Simulation summary

bare Si(001)-2×1 surface, reaction PH3(g) → PH2* + H* (dissociative adsorption) at neighbouring atoms of two dimers in one row (bare Ge and bare Ge), A = 2.36 nm² per surface cell by transition-state theory on rev-vdW-DF2//r2SCAN+rVV10 (remark: r2SCAN+rVV10 missed its lab check on barriers; a higher saddle may lie on the way; the path was followed in a higher electronic state) -> base-10 logarithm of the per-site rate (s⁻¹, per free site) of barrier crossing from the gas at 1 Torr and 400 °C 2.5, base-10 logarithm of the per-site rate (s⁻¹, per free site) of barrier crossing from the gas at 1 Torr and 600 °C 2.5, base-10 logarithm of the per-site rate (s⁻¹, per free site) of barrier crossing from the gas at 1 Torr and 800 °C 2.6, base-10 logarithm of the per-site rate (s⁻¹, per free site) of barrier crossing from the gas at 1 Torr and 1000 °C 2.6
β-Si3N4(0001) with 6.0 NH2 and 6.0 NH per nm², reaction N-SiCl3* + NH3 → N-SiCl2(NH2)* + HCl (co-reactant's ligand exchange; following N-H* + SiCl4 → N-SiCl3* + HCl; the grafted Si is bonded to one NH of the surface), 1.50 nm² cell by transition-state theory on r2SCAN+rVV10 (remark: this method missed its lab check on barriers; the products lie above the transition state) -> base-10 logarithm of the per-site rate (s⁻¹, per free site) of barrier crossing from the gas at 1 Torr and 100 °C -0.7, base-10 logarithm of the per-site rate (s⁻¹, per free site) of barrier crossing from the gas at 1 Torr and 200 °C -0.3, base-10 logarithm of the per-site rate (s⁻¹, per free site) of barrier crossing from the gas at 1 Torr and 300 °C 0.0, base-10 logarithm of the per-site rate (s⁻¹, per free site) of barrier crossing from the gas at 1 Torr and 400 °C 0.2, log k (base 10, s⁻¹) referenced to the adsorbed state, T = 100 °C 7.9, log k (base 10, s⁻¹) referenced to the adsorbed state, T = 200 °C 9.0
Si(110):H, reaction GaCH3(g) + H* → GaH(CH3)* (insertion in a surface bond) at a surface Si atom, in-plane supercell area of 1.25 nm² by transition-state theory on r2SCAN+rVV10 (remark: not checked against measurements) -> log10 reaction rate (s⁻¹ per free site, from the gas, 1 Torr, 400 °C) 0.9, log10 reaction rate (s⁻¹ per free site, from the gas, 1 Torr, 600 °C) 1.2, log10 reaction rate (s⁻¹ per free site, from the gas, 1 Torr, 800 °C) 1.5, log10 reaction rate (s⁻¹ per free site, from the gas, 1 Torr, 1000 °C) 1.7, decadic logarithm of the unimolecular rate constant (s⁻¹) for reaction of the adsorbed complex at 400 °C 8.7, decadic logarithm of the unimolecular rate constant (s⁻¹) for reaction of the adsorbed complex at 600 °C 9.4
amorphous SiO2 with 4.1 OH per nm², etch step (*O)2Si(OH)2 + HCl(g) → (*O)SiCl(OH)2 + *OH (HCl breaking the Si-O back bond), at a site where one Si atom starts bonded to O at 1.60, O at 1.63, O at 1.64, O at 1.64 Å, 1.45 nm² cell by transition-state theory on r2SCAN+rVV10 (remark: this method missed its lab check on barriers; one patch of a glass that a learned potential made; one site of one small amorphous model; the surface is metastable, as it has a lower form) -> log10 of the rate per empty site in s⁻¹ for gas-phase reactant at 1 Torr crossing the barrier at 25 °C -17.8, log10 of the rate per empty site in s⁻¹ for gas-phase reactant at 1 Torr crossing the barrier at 250 °C -9.2, log10 of the rate per empty site in s⁻¹ for gas-phase reactant at 1 Torr crossing the barrier at 600 °C -4.5, common logarithm of the elementary-step rate constant in s⁻¹ at 25 °C, referenced to the adsorbed state -13.4, common logarithm of the elementary-step rate constant in s⁻¹ at 250 °C, referenced to the adsorbed state -2.7, common logarithm of the elementary-step rate constant in s⁻¹ at 600 °C, referenced to the adsorbed state 3.0
bilayer-stepped 4H-SiC(000-1), otherwise H-saturated, reaction H2O(g) → OH* + H* (dissociative adsorption; OH goes to the Si atom and H to the C atom) at an atom of a step's edge and a top atom bonded to it (bare Si and bare C), A = 2.62 nm² per surface cell by transition-state theory on RPBE//r2SCAN+rVV10 (remark: r2SCAN+rVV10 missed its lab check on barriers) -> base-10 logarithm of the per-site rate (s⁻¹, per free site) of barrier crossing from the gas at 1 Torr and 1100 °C 3.0, base-10 logarithm of the per-site rate (s⁻¹, per free site) of barrier crossing from the gas at 1 Torr and 1350 °C 2.9, base-10 logarithm of the per-site rate (s⁻¹, per free site) of barrier crossing from the gas at 1 Torr and 1600 °C 2.9
H/Ge(110), reaction SiCl2(g) + H* → SiHCl2* (insertion in a surface bond) at a surface Ge atom, A = 1.36 nm² per surface cell by transition-state theory on ωB97M-V//r2SCAN+rVV10 (remark: not checked against measurements) -> base-10 logarithm of the per-site rate (s⁻¹, per free site) of barrier crossing from the gas at 1 Torr and 300 °C -2.7, base-10 logarithm of the per-site rate (s⁻¹, per free site) of barrier crossing from the gas at 1 Torr and 400 °C -2.0, base-10 logarithm of the per-site rate (s⁻¹, per free site) of barrier crossing from the gas at 1 Torr and 500 °C -1.6, log k (base 10, s⁻¹) referenced to the adsorbed state, T = 300 °C 5.4, log k (base 10, s⁻¹) referenced to the adsorbed state, T = 400 °C 6.4, log k (base 10, s⁻¹) referenced to the adsorbed state, T = 500 °C 7.2
bare CoSi2(111), ending in a Si-Co-Si trilayer, etch step SF6(g) → 3 F (each on 1 Si) + SF3 (near the surface, with no covalent bond to it), where the SF3 is held as a cation (SF6 breaking its S-F bond), 1.10 nm² cell by transition-state theory on RPBE//r2SCAN+rVV10 (remark: not checked against measurements) -> log10 of the rate per empty site in s⁻¹ for gas-phase reactant at 1 Torr crossing the barrier at 25 °C -8.3, log10 of the rate per empty site in s⁻¹ for gas-phase reactant at 1 Torr crossing the barrier at 250 °C -3.2, log10 of the rate per empty site in s⁻¹ for gas-phase reactant at 1 Torr crossing the barrier at 600 °C -0.3
hydroxylated monoclinic HfO2(001), with 7.6 bridging OH per nm², reaction O-H* + WF6 → O-WF5* + HF (first ligand exchange), in-plane supercell area of 1.06 nm² by transition-state theory on HSE06-D3(BJ)//r2SCAN+rVV10 (remark: r2SCAN+rVV10 missed its lab check on barriers; a barrierless path may exist; other bonds change too; the saddle may be that of another motion) -> log10 reaction rate (s⁻¹ per free site, from the gas, 1 Torr, 400 °C) 3.1, log10 of the rate constant of crossing the barrier in s⁻¹ (from an intermediate, 100 °C) -0.3, log10 of the rate constant of crossing the barrier in s⁻¹ (from an intermediate, 200 °C) 2.4, log10 of the rate constant of crossing the barrier in s⁻¹ (from an intermediate, 300 °C) 4.2, log10 of the rate constant of crossing the barrier in s⁻¹ (from an intermediate, 400 °C) 5.4